At the GGA-PBE level, a sheet of InI shows a CBM depth below vacuum of 2.73 eV.

At the PET-OMat-S (machine-learned potential) level, HfZrNi2Si4 (Pm) (+1.5% biaxial strain in the (001) plane) shows a strain energy per atom of 4.169 meV/atom and a direction-averaged in-plane stress σip (positive for tension) of 3.076 GPa.